Calculated properties

Within ωB97X-D3(BJ), the gas-phase silylation reaction Cu(acac)2 + SiHCl₃ ⟶ Cu(SiCl₃)(acac) + H(acac) (Hacac: acetylacetone (enol), acac: acetylacetonate) is found to have a reaction entropy change ΔS at 298 K and a pressure of 1 bar of 33.3 J/(mol K) and a ΔZPE_rxn of 4.7 kJ/mol.
Within r²SCAN+rVV10, a slab model of the orthorhombic Pca21 Hf₀.₅Zr₀.₅O₂ (001) surface (free-standing, 6 cation layers) (P ∥ c, Hf/Zr layer-ordered, 1×2 supercell, passivated by 2 OH⁻ on the +P face and 2 H⁺ on the −P face, 2 Lu_Hf + 1 V_O per 53 Å², dopants in the central layers) (remark: not checked against measurements; includes a rearrangement of a face; sensitive to the arrangement of H; its sign can depend on which middle layer the dopants took) is found to have an E_vac offset change vs. undoped film (P+ face minus P− face) of -1.21 eV.
The reaction C2H5* + H* → C2H6(g) (recombinative desorption) at two bonded surface atoms (Al-C2H5 and Sb-H) on otherwise clean AlSb(110) surface (1.61 nm² supercell) was studied in r²SCAN+rVV10, where its d(C–H) at the TS (bond formed) equals 1.65 Å, its R(Al-C) in the transition-state geometry, bond broken equals 2.10 Å, its R(Sb-H) in the transition-state geometry, bond broken equals 2.01 Å and its lower bound on the imaginary frequency of the transition state equals 956 cm⁻¹.
An In atom (bonded to 6 O at 2.12 to 2.19 Å) in amorphous mixed oxide of indium, gallium and zinc in the atomic proportions 3:2:1 (non-defective cell, melt-quench realization 3) was studied in r2SCAN (remark: such values missed their lab check, which had only other elements; a learned potential made the glass; the sign means little, as η is near 1), where its ¹¹⁵In quadrupolar coupling constant C_Q equals 88 MHz and its EFG asymmetry parameter η equals 0.90.
wurtzite ZnS with Mg on 4.17% of the cation sites (stress-free, one quasi-random Zn46Mg2S48 cell, uniform polarization reversal through the layered hexagonal structure) was studied in r²SCAN+rVV10 (remark: not checked against measurements), where its polarization reversal barrier equals 336.6 meV per formula unit and its ΔE(reversed − initial), same dopant site occupancy equals 0.0 meV per formula unit.
Within r2SCAN, the point defect Ir(Ga) in zinc-blende GaAs (F4̄3m) (spin state with total moment 2 μB for defect charge 0 and 3 μB for defect charge -1) (remark: the spin is unsure; this method missed its lab check) is found to have an acceptor ionization energy (−1/0) of 0.71 eV and a (−1/0) CTL below the CBM of 0.25 eV.
Within r2SCAN, Ti_i in amorphous Ta₅₀Si₂₀N₃₀ (relaxed from the largest voids, site-averaged) (remark: not checked against measurements; a learned potential made the glass; an estimate, as the glass settled further at some sites) is found to have a solution energy relative to bulk Ti of -1.02 eV.
Pt3 cluster on Rh(111) (most favorable adsorption geometry found, cluster unreacted with the surface) was studied in r²SCAN+rVV10 (remark: this method missed its lab check; the slab's magnetism may be an artefact), where its energy per atom to break the cluster up completely into isolated adatoms on the surface equals 0.45 eV, its E_(N−1) + E_1 − E_N (adsorbed clusters and isolated adatom) equals 0.93 eV, its ΔE per atom relative to bulk metal equals 0.71 eV and its binding energy per atom relative to free atoms (positive = bound) equals 5.40 eV.
Ni_i in amorphous ZnSnO₃ (net charge +2, Fermi energy at midgap, cell average over ground-state sites) was studied in HSE06 on r²SCAN geometries (remark: not checked against measurements; a learned potential made the glass), where its formation energy with μ_Ni set to the energy of an isolated Ni atom equals -6.00 eV.
a shorted capacitor of wurtzite Al0.86Sc0.14N (0001) between N-ended WN(0001) electrodes (8 cation planes thick, ordered alloy with zigzag chains of the rarer cation, NiAs-type WN strained to fit the film, abrupt single-domain model) was studied in r²SCAN+rVV10 (remark: not checked against measurements), where its average out-of-plane polar off-centering of cations relative to anions in the bulk equals 0.56 Å.
gaseous AsOBr3 (name: tribromooxoarsenic) was studied in binary-encounter-Bethe (BEB) theory on Hartree-Fock orbitals with an ωB97M-V threshold (remark: this method missed its lab check), where its maximum total electron ionization cross section σ_max equals 15.2 Å².
the gas-phase reaction Ru(cyclo[CHCHCHCHN])(EtCp) + Si(CH3)(OSiH3)3 → Ru(cyclo[CHCHCHCHN])(CH3) + Si(OSiH3)3(cyclo[C(CH2CH3)CHCHCHCH]) (second reactant: a molecular model of a methyl; surface modeled: a low-k organosilicate) was studied in ωB97M-V//ωB97X-D3(BJ) (remark: not checked against measurements), where its H(TS) − ΣH(isolated starting reactants) at 298 K for step 1 of 2 on the singlet path equals 249.1 kJ/mol.
the aqueous cleavage of the Si-Si bond of SiH(OSiH3)(SiH3)-SiH3 (a cluster model of silicon's native oxide) by HF2⁻ with NH4⁺ (explicit solvation by 3 extra waters, 1 molar etchant in preassociated form, associative channel) was studied in ωB97M-V/SMD//B3LYP-D4 (remark: this method missed its lab check; B3LYP-D4 and ωB97M-V disagree, so the saddle may be misplaced), where its overall free-energy barrier ΔG‡ (25 °C, largest climb from the reactants or any earlier minimum) equals 79.9 kJ/mol and its log10 k (Eyring, per bond, k in s⁻¹, 25 °C, 1 M preassociated etchant) equals -1.2.
Within r2SCAN, Hf(Y)-V(O) in C-type Y₂O₃ (+1 charge state, on the yttrium site with 6 oxygen neighbors between 2.25 and 2.33 Å) (remark: such values missed their lab check, which had only other elements) is found to have an initial-state contribution to the Y 3d XPS binding-energy shift from the pristine crystal, averaged over 2 atoms 2.8 Å from the defect centre of 0.34 eV, an Y 3d E_B(defective) − E_B(pristine) in the initial-state picture for an atom 3.1 Å from the defect centre of 0.34 eV, an Y 3d E_B(defective) − E_B(pristine) in the initial-state picture for an atom 3.6 Å from the defect centre of 0.38 eV, an Y 3d E_B(defective) − E_B(pristine) in the initial-state picture for an atom 3.9 Å from the defect centre of 0.37 eV and an initial-state contribution to the Y 3d XPS binding-energy shift from the pristine crystal, averaged over 2 atoms 4.0 Å from the defect centre of 0.36 eV.
Within r²SCAN-D4//ωB97X-D3(BJ), the gas-phase dissociative electron attachment e⁻ + TeCl(NEt2) → Te(NEt2)⁻ + Cl (remark: not checked against measurements) is found to have a 0 K thermochemical limit for the reaction of 1.16 eV.
polar orthorhombic (Pca21) Hf0.5Zr0.5O2 with Ca on 6.25% of the cation sites and compensating vacancies on 3.12% of the O sites (clamped to the polar phase's (111) plane at +2% biaxial strain, in its own lowest orientation, one quasi-random Hf15Zr15Ca2O62 cell) was studied in r²SCAN+rVV10, where its ECN(O) equals 3.3 and its average bond length l_av of O equals 2.145 Å.
Within LAK ΔSCF on r²SCAN geometries, a Ga atom (neighbours O at 1.84, 1.86, 1.88 and 1.88 Å; nearest metal Zn at 2.95 Å) in amorphous Ga-Zn oxide (Ga:Zn = 1:5) (defect-free, quenched sample 4) (remark: not checked against measurements; a learned potential made the glass) is found to have a Ga 2p core-level shift (CLS) from the mean Ga binding energy in the pristine film of 0.18 eV.
Within ωB97X-D3(BJ), gaseous Mn(iPr-amd)2⁻ (septet, anion of: bis(N,N'-diisopropylacetamidinato)manganese) (remark: the ion is at best metastable) is found to have a zero-point energy E_ZP of 13.309 eV.
Zr on Mg's site in MgO (Fm-3m) (charge 0, spin 1, about D4h symmetry, nucleus: O with 5 Mg at 1.98 to 2.12 Å and 1 Zr at 2.28 Å, 2.28 Å from the atom with the most spin, mean of 2 alike) was studied in HSE06, where its ¹⁷O HFC principal value A_ii (lowest in magnitude) equals -3.41 MHz, its ¹⁷O HFC principal value A_ii (second largest in magnitude) equals -3.41 MHz, its ¹⁷O HFC principal value A_ii (greatest in magnitude) equals 6.42 MHz and its A_iso^core(¹⁷O) equals 3.29 MHz.
two adjacent substitutional C atoms on S sites within the same S layer of suspended single-layer 2H-MoS₂ was studied in r²SCAN+rVV10 (remark: such values missed their lab check), where its (−2/−1) CTL below the CBM equals -0.52 eV.
Within ωB97X-D3(BJ), the transition state for the insertion reaction SiBr₄ + GeH₂ → GeH₂BrSiBr₃ in the gas phase (along the singlet reaction coordinate) is found to have an imaginary-mode wavenumber (magnitude) of 147 cm⁻¹ and a Hirshfeld fragment charge (first reactant) of 0.04 e.
Within r2SCAN, an O atom (bonded to 2 Ga and 1 Zn; 3.57 Å from the defect) at an O vacancy (charge +2; the missing O was bonded to 3 Ga; nearest metals Ga at 1.9 Å, Ga at 1.9 Å, Ga at 2.1 Å, Ga at 3.2 Å and Zn at 3.5 Å) in a-GaZnO (Ga:Zn = 2:1) (remark: not checked against measurements; a learned potential made the glass; includes a lasting rearrangement of the glass; without the cell's charged background, about 0.2 eV higher per unit of positive charge; with the core hole its sign may differ) is found to have an O 1s binding energy shift in the initial-state approximation, relative to the O mean in the pristine film of 0.12 eV and an O 1s binding energy shift without final-state effects, relative to the same atom in the absence of the defect of -0.19 eV.
Within PBE0-D3(BJ) on r²SCAN+rVV10 geometries, the reaction Si-C + H2S → Si-SH + H-C of one molecule with one Si-C bond in hydrogenated amorphous silicon carbide (SiC:H) with 42% H (modelled as Si40C44H60) (mean over 3 typical bonds) (remark: barely checked against measurements; the glass is a bond-switching model; probably about 0.2 eV too low, to judge by coupled cluster on molecules; many such bonds gave no path) is found to have a ΔE‡ (relative to the separated gas molecule and glass) of 3.07 eV and an E_a (from the molecule's lowest state next to the bond) of 3.00 eV.
Within RPBE//rev-vdW-DF2, the reaction Si3H8* → SiH3SiHSiH3* + H* on Ni/Si-terminated NiSi(111) precovered with 1.9 acac per nm² (1.54 nm² cell, acac: acetylacetonate) (remark: an adsorbed state may be short-lived; the reactant is unbound in this method, so this means little) is found to have an activation energy from the adsorbed reactant of 0.41 eV.